Simulation summary

| Formula | Case | Functional | Remark | Ground-state IAO charge of N [e] |
|---|---|---|---|---|
| amorphous Al2O3 on an amorphous In3GaZn2O8 substrate | added N atom (bonded to 2 O at 1.27 to 1.42 Å and 1 Zn at 1.99 Å; 6.9 Å into the amorphous In3GaZn2O8 from the interface) at an O vacancy with added N (charge +4; spin moment 1 μB; 6.9 Å into the amorphous In3GaZn2O8 from the interface) in a stack | HSE06 hybrid DFT | one small model of the interface; includes a wider rearrangement of the stack; an unsure alignment; atoms move off their sites | -0.01 |